Simulation summary

| crystal | symmetry | system | theory | remark | result |
|---|---|---|---|---|---|
| amorphous In₂O₃ capped with amorphous HfO₂ | - | O atom (bonded to 1 H at 1.00 Å, 1 Hf at 2.22 Å and 2 In at 2.31 to 2.35 Å; bonded to the added H; 0.7 Å into the amorphous In2O3 from the interface) at interstitial H (charge +1; 1.0 Å into the amorphous In2O3 from the interface) in a stack | HSE06 ΔSCF | atoms' shifts narrowly missed their lab check; one small model of the interface | O 1s CLS vs. the same atom with the defect absent 1.80 eV |
| phosphosilicate glass (PSG) with P:Si = 1:8 (Si₃₂P₄O₇₄ model) | - | reaction P-O + H2S → P-SH + H-O of one molecule with one P-O bond, attack on P with 4 O ligands, at one bond of length 1.58 Å selected for a low TS, leaving O attached to 1 P and 1 Si at 143° relative to the bond | r2SCAN+rVV10 | this method missed its lab check on reaction energies; the glass is a bond-switching model | ΔE_rxn (vs. free molecule + empty glass, negative = favourable) -0.08 eV |
| solution-phase reaction H₂O₂ + GeF₂(OH)(OSiH₃) → GeF₂(OH)(OOH) + SiH₃(OH) (solvent: water) | - | undissociated solutes at 1 mol L⁻¹ in pure water, no explicit solvent molecules | PBE0-D3(BJ)/SMD//B3LYP-D4 | checked against only a few measurements | change in Gibbs energy on reaction at 25 °C 26.1 kJ/mol |
| magnesium monoxide | - | Re incorporated on the Mg sublattice, lowest-energy structure taken separately for each charge | HSE06 | the supercell may bias an open shell's anisotropy; not checked against measurements | (+2/+1) charge transition level above the VBM at -1.5% hydrostatic volume change 3.595 eV; (+2/+1) charge transition level above the VBM at +1.5% hydrostatic volume change 3.672 eV; charge transition level ε(+2/+1) relative to the VBM at -2% biaxial strain in the (001) plane, most favorable defect orientation 3.510 eV; charge transition level ε(+2/+1) relative to the VBM at +2% biaxial strain in the (001) plane, most favorable defect orientation 3.655 eV; (+2/+1) charge transition level above the VBM at -1% strain under uniaxial stress along [110], most favorable defect orientation 3.581 eV; (+2/+1) charge transition level above the VBM at +1% strain under uniaxial stress along [110], most favorable defect orientation 3.595 eV |
| clean Ta(110) single-crystal surface | - | ordered monolayer of the sulfonic acid C4H10O3S (R-SO3H → RSO3* + ½ H2, R = butyl), 2-molecule cell, 5.21 molecules/nm² | rev-vdW-DF2 | this kind of calculation missed its lab check; such changes were mostly too negative | ΔWF upon coating -2.68 eV |
| F interstitial in an amorphous Ga-Zn mixed oxide (Ga:Zn = 1:2 by moles of metal) | - | averaged across sites, EF at the CBM, relative to half the F₂ energy | HSE06 | a learned potential made the glass; not checked against measurements | formation energy at charge -1 -3.58 eV |
| α-cristobalite SiO₂(101) with 4.9 OCH₃ per nm² | - | etch step (*O)3Si(OCH3) + HF(g) + HF(g) → (*O)3SiF + CH3OH(g) + HF(g) (HF replacing OCH3, with a second HF as the proton's relay), 1.63 nm² surface cell | r2SCAN+rVV10 | - | zero-point vibrational energy (ZPVE) correction to the barrier height from the adsorbed state 0.01 eV; zero-point correction to the barrier measured from the separated reactants 0.16 eV; change in zero-point energy on co-adsorption of the two molecules before they react 0.15 eV; ΔE_ZPE (separated reactants → separated products) 0.05 eV |
| amorphous InGaZnO₄ capped with amorphous Al₂O₃ | - | Zn atom (bonded to 3 O at 1.92 to 2.22 Å and 1 Ga at 2.45 Å; 1.6 Å from the defect's centre; 0.7 Å into the amorphous InGaZnO4 from the interface) at an O vacancy (charge 0; 0.2 Å into the amorphous InGaZnO4 from the interface) in a stack | r2SCAN ΔSCF on HSE06 geometries | atoms' shifts narrowly missed their lab check; one small model of the interface | Zn 2p CLS vs. the same atom with the defect absent 0.01 eV |
| Ti(OH)₃-NH₂ + HF reaction in water (Ti–N cleavage, cluster model of an oxidized Ti nitride surface) | - | microsolvated by 3 extra waters, 1 mol/L etchant, metal binds the entering ligand first | r2SCAN-D4/SMD//B3LYP-D4 | this method missed its lab check; includes the metal's uptake of water; the metal may hold too few waters | ΔG‡(TS1) vs. separated reactants (Ti–F formation, 25 °C) -2.1 kJ/mol |
| monoclinic ZrO2 | P21/c | Be on Zr's site, charge -1, spin 1/2, about C1 symmetry, nucleus: Zr with 7 O at 2.05 to 2.21 Å, 2.2 Å from the atom with the most spin | r2SCAN on HSE06 geometries | this charge is never the stable one; the isotropic part lacks core polarization; in a test radical the isotropic part was over 25% off the all-electron value | ⁹¹Zr anisotropic hyperfine coupling constant b (A∥ = a + 2b) -0.82 MHz |
| the fcc Ir(111) / FeB-type TiSi(010) junction | - | listed from the bottom up, matched at 15:3 surface cells, strained by up to 1.3%, each crystal's close-packed rows turned from the last one's by 8° | r2SCAN | this method missed its lab check; an idealized interface; it has moments that may be an artifact | work of adhesion between lower Ir and upper TiSi 4.58 J/m² |
| interstitial Co in amorphous MgSiO₃ | - | net charge 0, mean of the cells | r2SCAN | a learned potential made the glass | Bader charge of Co at the transition state of migration 0.16 e; total spin moment at the transition state (TS) of the hop 1 μ_B; shortest interatomic distance to Co at the migration transition state 1.92 Å; deformation energy of the glass at the diffusion transition state 2.12 eV |
| aluminium nitride | - | complex of Sc incorporated on the Al sublattice and Hf incorporated on the Al sublattice, charge 0, spin 1/2, about C1 symmetry, nucleus: Al with 4 N at 1.88 to 1.89 Å, 5.32 Å from the atom with the most spin | DD-PBE0 on HSE06 geometries | the isotropic part lacks core polarization | isotropic hyperfine parameter a for ²⁷Al 18.2 MHz; b(²⁷Al) = (A∥ − A_iso)/2 0.86 MHz |
| aqueous cleavage of the Si-O bond of Si(OH)-O at a bridgehead of the cage Si(OSiH2O)3SiH (a cluster model of SiO2) by water (helped by H3PO4) | - | associative pathway, 3 additional explicit waters, etchant concentration 1 mol/L | PBE0-D3(BJ)/SMD//B3LYP-D4 | this method missed its lab check | free energy of activation ΔG_act (25 °C, max. rise from reactants or any prior minimum) 83.6 kJ/mol; log10(k_Eyring/s⁻¹) per bond at 25 °C with 1 mol/L etchant -1.9 |
| disilicon dinitride oxide | Cmc2₁ | complex of P incorporated on the Si sublattice and F incorporated on the O sublattice, charge -1, spin 1/2, about C1 symmetry, nucleus: Si with 1 O at 1.62 Å, 3 N at 1.71 to 1.74 Å and 1 P at 2.49 Å, 2.49 Å from the atom with the most spin | DD-PBE0 on HSE06 geometries | this charge is never the stable one | net unpaired spin inside the atomic Voronoi polyhedron 0.088 electrons |
| C | Fd-3m | Fe on C's site, charge -1, spin 1/2, about C3v symmetry, nucleus: C with 4 C at 1.52 to 1.55 Å, 3.97 Å from the atom with the most spin, mean of 3 alike | r2SCAN on HSE06 geometries | in a test radical the isotropic part was over 25% off the all-electron value | ¹³C Fermi contact term a 14.4 MHz; anisotropic ¹³C HFC A_aniso (A∥ = A_iso + 2A_aniso) 1.17 MHz |
| cobalt monosilicide | P2₁3 | freestanding (100) thin film (t = 1.1 nm), film of 20 atomic layers, two mixed Co/Si surfaces cut 0.87 Å above the underlying Co/Si layer, top surface covered with an ordered nitrogen adlayer of 5.2 atoms nm⁻² | r2SCAN | magnetic here, unlike the bulk, perhaps spuriously; functionals differ widely on its moments; the adsorbed layer is unstable against desorbing as molecules | DOS at EF per conductor atom 0.341 states/(eV atom) |
| bare amorphous Al2O3 | - | surface O atom (bonded to 3 Al; 1.3 Å below the adsorbate-free surface's top heavy atom) beside intact adsorbed acetic acid, coverage 0.90 per nm² | r2SCAN ΔSCF on r2SCAN+rVV10 geometries | one small patch, and a learned potential made the glass; at best metastable, as a reacted form is lower | BE(O 1s) relative to E_vac of the surface prior to adsorption (single-line experimental calibration) 537.33 eV; binding energy offset of the oxygen 1s photoemission peak from the substrate's own peak 0.46 eV; initial-state part of BE(O 1s) − BE(substrate O 1s) 0.31 eV; final-state (screening) contribution to the O 1s binding energy shift from the substrate line 0.15 eV |
| amorphous In-Ga-Zn-O (In:Ga:Zn = 1:2:1) | - | O atom (bonded to 1 In and 3 Zn; 2.92 Å from the defect) at an O vacancy holding two H (charge 0; as two H on metals; the missing O was bonded to 2 In, 1 Ga and 1 Zn; nearest metals Zn at 2.1 Å, In at 2.2 Å, Ga at 2.3 Å, In at 2.4 Å and In at 3.3 Å) | r2SCAN | not checked against measurements; a learned potential made the glass; with the core hole its sign may differ | initial-state O 1s core-level binding energy shift relative to the O average in the defect-free film 0.30 eV; initial-state O 1s core-level binding energy shift relative to the same atom in the defect-free structure -0.06 eV |
| Ga dangling bond with two As and one O back-bond near the Al₂O₃/cation-terminated In₀.₅Ga₀.₅As(001) interface | - | 0.5 Å into the In0.5Ga0.5As from interface 1, the upper cation-terminated (001) face of In0.5Ga0.5As against Al2O3, total charge 0, reaction: Ga• + H2 → Ga-H + H | r2SCAN | one path at one site in one model; not checked against measurements | reaction energy referenced to isolated reactants, with the products fully separated 1.56 eV |
| MgZn7Se8 | F-43m | B on Mg's site, an ordered alloy | r2SCAN with HSE06 band edges | this method missed its lab check | most positive stable charge state 1 e; q_min (lowest stable charge state) 0.00 e |
| Mo(CO)₆ on an unpassivated rutile SnO₂(110) surface | - | molecular adsorbate, areal density 0.78 nm⁻² | r2SCAN+rVV10 | - | Bader net charge on the adsorbed molecule or its fragments 0.04 e; change in vacuum level on adsorption -1.06 eV |
| InAlP₂ | P4̄m2 | As incorporated on the In sublattice, chemical potentials referenced to the elemental phases | HSE06 | not checked against measurements | defect formation energy ΔHD,q (q = -2, EF = EV) 6.58 eV |
| interstitial H in the near-interface region of the HfO₂/GaN(0001) system | - | a-HfO₂ on Ga-face GaN(0001), interface 1, 1.3 Å into the a-HfO₂, 1 O neighbours for q = +1, 2 Hf for q = -1 | TASK | one site in one model; includes a wider rearrangement of the stack; the H stays a proton, with its electrons on the stack's own atoms; not converged with the cell's size; the same calculation in HSE06 missed its lab check | effective correlation energy U_eff at charge state 0 -2.69 eV |
| solution-phase reaction SiF₂(NHSiH₃)₂ + H₂O₂ → SiH₃(NH₂) + SiF₂(OOH)(NHSiH₃) (solvent: water) | - | undissociated solutes at 1 mol L⁻¹ in pure water, no explicit solvent molecules | PBE0-D3(BJ)/SMD//B3LYP-D4 | checked against only a few measurements | change in Gibbs energy on reaction at 25 °C 3.6 kJ/mol |
| single W adatom on bare WC(0001), ending in W | - | - | RPBE | the same calculation in r2SCAN+rVV10 missed its lab check on barriers | ΔE_hop, easy direction 0.516 eV |
| gaseous SbO | - | name: antimony monoxide | binary-encounter-Bethe (BEB) theory on G0W0 levels//ωB97X-D3(BJ) | not checked against measurements | electron energy at the ionization cross section maximum 66 eV |
| O vacancy in the near-interface region of amorphous HfO₂ on a single WSe₂ layer | - | layer: amorphous HfO₂, distance from interface 1: 3.2 Å, bonded atoms: 3 Hf | HSE06+D3(BJ) | one site in one model; the defect moves or rebonds away from this site; this method missed its lab check | (+1/0) charge transition level above the VBM of monolayer WSe₂ 1.70 eV; (+1/0) transition level below the conduction band minimum of monolayer WSe₂ 0.05 eV; (+1/0) charge transition level above the a-HfO₂ VBM 4.05 eV; E_CBM(a-HfO₂) − ε(+1/0) 1.51 eV |
| Ta in place of one Ru atom in the top plane of the Ru(10-11) surface | - | - | rev-vdW-DF2 | - | Ta z-coordinate relative to the top atoms of the clean slab (positive towards vacuum) 0.14 Å; off-centre displacement of the tantalum atom 0.16 Å; nearest-neighbor Ta–Ru distance 2.62 Å; q_Bader(Ta) 1.04 e; maximum atomic displacement d_max in the host 0.03 Å |
| hydroxylated monoclinic HfO₂(1̄11) surface (2.3 terminal OH/nm², 2.3 bridging OH/nm²) | - | N atom (in C6H19N3OTa; bonded to 2 C and Ta; accepting an H bond from O; one of 2 alike) of the adsorbed product of the step O-Ta(NMe2)4* + H2O → O-Ta(NMe2)3(OH)* + HNMe2 (earlier: Ta(NMe2)5 binds at O-H and loses NMe2 as HNMe2), adsorbate coverage of 0.76 per nm² | HSE06 ΔSCF on r2SCAN+rVV10 geometries | not checked against measurements; the product may have lower forms | nitrogen 1s core-level binding-energy shift relative to N bonded to 2 C and Ta in gaseous Ta[N(CH3)2]5, mean of 5 atoms of this kind 0.22 eV |
| clean germanium (100) surface with p(2×2) dimer buckling | - | band of the Mo-O stretch of O bonded to Ge and Mo (one mode per cell) at the reacting site before the step MoO2Cl* → MoO2* + Cl* (earlier: MoO2Cl2 dissociates at its bond to Cl), cell area 1.3 nm² | rev-vdW-DF2 | - | ν̃_harm 668 cm^-1 |
| gaseous YCp2(SiH3)⁻ | - | doublet, anion of: bis(cyclopentadienyl)(silyl)yttrium | ωB97X-D3(BJ) | - | net Hirshfeld charge on the Y atom 0.23 e; partial charge per Cp ligand (Hirshfeld) -0.38 e; q_Hirshfeld(SiH3) -0.46 e; Hirshfeld atomic spin population of yttrium 0.69; Hirshfeld spin population on each cyclopentadienyl ligand 0.13; silyl Hirshfeld spin population 0.04 |